Calculated properties

[DFT (r2SCAN)] CaN₆(011) surface (Fddd, no. 70), outermost layer N, subsurface N, N and Ca: surface energy = 0.24 J/m²
[DFT (r2SCAN)] Sr2CuInO3S (P4/nmm), (100) surface, ending in Sr2CuInO3S over Sr2CuInO3S: surface energy = 0.79 J/m²
[DFT (r2SCAN)] FeN2 (Pnnm), (010) surface, ending in N over Fe: surface energy = 0.76 J/m²
[DFT (r2SCAN)] BaAu2Al (Pnma), (101) surface, ending in Ba over Au: surface energy = 0.77 J/m²